Calculated properties

At the r²SCAN+rVV10 level, the (001) surface of Li4Sr4Sb3As in Pmn21 shows a surface energy of 0.8 J/m².

At the r²SCAN+rVV10 level, the (001) surface of Ac2SbN in P4/nmm shows a surface energy of 0.5 J/m².

According to r²SCAN+U+rVV10, a (001) slab of W2V2O11 in C2/m (remark: may be polar) has a surface energy of 1.9 J/m².

According to r²SCAN+rVV10, a (110) slab of AlMg2AgSe4 in I-42m has a surface energy of 0.6 J/m².

At the r2SCAN level, the (10-14) surface of geikielite (MgTiO3) in R-3 shows a surface energy of 1.2 J/m².

At the r2SCAN level, a (312) slab of Sn4ZnPd9Sc5 in I-4 shows a surface energy of 1.3 J/m².

At the r2SCAN level, a (310) slab of A15 niobium-germanium shows a surface energy of 2.2 J/m².

At the r²SCAN+U level, a (11-20) slab of molybdenum trioxide in P63/m shows a surface energy of 0.3 J/m².

At the r2SCAN level, a (010) slab of Ga3FeZn8O9N3 in P1 shows a surface energy of 0.9 J/m².

At the r²SCAN+rVV10 level, a (0001) slab of NbNaSeS in P63mc (remark: may be polar) shows a surface energy of 0.9 J/m².

At the r2SCAN level, the (10-10) surface of Sm2TaC2N in P-3m1 shows a surface energy of 1.3 J/m².

According to r2SCAN, the (001) surface of GeSi4C5 in P21 has a surface energy of 2.7 J/m².

At the r2SCAN level, a (0001) slab of Pd3RhBa4 in P-3m1 shows a surface energy of 0.7 J/m².

According to r2SCAN, the (111) surface of L12 VAl3 in Pm-3m has a surface energy of 1.1 J/m².

At the r²SCAN+rVV10 level, a (001) slab of MgAg2SiSe4 in I-42m (remark: may be polar) shows a surface energy of 1.1 J/m².

According to r2SCAN, the (100) surface of MgAl2O4 spinel in Fd-3m (remark: may be polar) has a surface energy of 2.5 J/m². Measurements on MgAl2O4 (spinel, Fd-3m) find a mean surface energy of 1.8 J/m² (surface enthalpy, derived indirectly, oxide melt solution calorimetry).